Simulation summary

| Crystal | Symmetry | System | Method | Remark | Result | expt. |
|---|---|---|---|---|---|---|
| ordered ZnSi$_{0.5}$Ge$_{0.5}$P$_2$ | #7 | biaxially strained by +1.2% in the (010) plane | HSE06@PBE | - | calculated smallest direct gap 1.964 eV | - |
| Te-I | - | biaxially strained by -0.75% in the (11$\bar{2}$0) plane | DFT (LDA) | - | lowest optical phonon at the zone centre (negative if imaginary) 79.16 cm⁻¹ | - |
| ZnCo$_3$F$_8$ | #10 | [010] axis strained uniaxially by +3% | DFT-PBE | - | net magnetic moment 0.75 μB per atom | - |
| Na2NiCl4 | I41/amd | +3% biaxial strain in the (001) plane | PET-OMat-S (machine-learned potential) | - | volume 24.2 Å³ per atom | - |
| PbPS3 | P21/c | on the lattice of PbPSe3 | r²SCANh | - | calculated band gap 3.39 eV | unstrained PbPS3 (P21/c): band gap 2.57 eV |
| ordered YIn$_{0.5}$Ga$_{0.5}$O$_3$ | #187 | [1$\bar{1}$00] axis strained uniaxially by +1% | PET-OMat-S+D3(BJ) (machine-learned potential) | - | volume 13.5 Å³ per atom | - |
| ZnCaO$_2$ | #160 | ordering with R3m symmetry, 38% of pairs unlike | rigid-ion Morse (force field) | - | bulk modulus 141 GPa | - |
| GeSe$_2$ | #72 | - | PBE+D3(BJ) | - | mean electron effective mass 0.42 electron masses | - |
| ScLuO$_3$ | #160 | [0001] axis strained uniaxially by +3% | PET-OMat-S (machine-learned potential) | - | energy relative to the unstrained cell 5.975 meV/atom; uniaxial stress, positive in tension 4.941 GPa | - |
| ordered In$_{0.5}$Ga$_{0.5}$Se$_{0.5}$Te$_{0.5}$ | #8 | biaxially strained by +1.5% in the (100) plane, cell otherwise fixed | PBE+D3(BJ) | - | energy relative to the unstrained cell 2.909 meV/atom; mean in-plane stress, positive in tension 1.163 GPa | - |
| Al$_2$Ta$_3$Ti$_3$C$_4$ | #164 | - | WC | - | density of states within about 0.4 eV of the Fermi level 0.290 states/eV per atom | - |
| InScO$_3$ | #155 | - | DFT-PBEsol | - | mean electron effective mass 0.35 electron masses | - |
| Ga$_2$Zn$_2$Te$_5$ | #164 | - | MACE-MPA-0 (machine-learned potential) | doubtful: it includes the strain energy of another functional's geometry | formation energy -0.20 eV per atom | - |
| Hf2ZrSnO8 | Pm | - | hybrid DFT (HSE06) | - | calculated band gap 4.68 eV | - |
| 1T-NbSe$_2$ | - | biaxially strained by -1% in the (0001) plane | GFN1-xTB (tight binding) | - | lowest optical phonon at the zone centre (negative if imaginary) 107.4 cm⁻¹ | - |
| TaS$_2$ | - | atomically thin sheet | DFT-PBEsol | without LO-TO splitting | highest zone-center phonon frequency 377 cm⁻¹ | - |
| Ge$_2$SnTiO$_6$ | #25 | - | HSEsol | - | calculated smallest direct gap 3.017 eV | - |
| ordered Al$_{0.5}$Ga$_{0.5}$CuO$_2$ | #164 | - | HSEsol | - | calculated smallest direct gap 4.034 eV | - |
| Sn3SiO8 | R-3 | +1% biaxial strain in the (0001) plane | MACE-MPA-0 (machine-learned potential) | - | volume 10.5 Å³ per atom | - |
| CsCl-type CuTi | - | initial space group P4/mmm | AM05 | doubtful: the cells may be in different spin or electronic states, so their differences needn't come from the stated change | density of states within about 0.2 eV of the Fermi level 1.088 states/eV per atom; mean Fermi velocity 2.560 10⁵ m/s | - |
| zinc blende ZnSe | - | - | PET-OMat-S (machine-learned potential) | - | bulk modulus 56 GPa | bulk modulus 62.4 GPa (zincblende) |
| Al$_2$GaP$_3$ | #156 | lattice fixed to that of GaAl$_2$As$_3$ | DFT (LDA) | - | mean electron effective mass 0.12 electron masses | - |
| SiGeN$_2$O | #4 | - | DFT (r2SCAN) | - | lattice constant a 5.359 Å; lattice constant b 4.982 Å; lattice constant c 5.378 Å; density 3.745 g/cm³; mean distance to the nearest neighbour 1.692 Å; β of the conventional cell 116.7 ° | - |
| MoSTe | #216 | - | DFT-PBEsol | - | density 6.511 g/cm³; mean distance to the nearest neighbour 2.505 Å; lattice constant a 10.14 Å; mean distance from the Mo site to its 3 nearest neighbours 2.350 Å | - |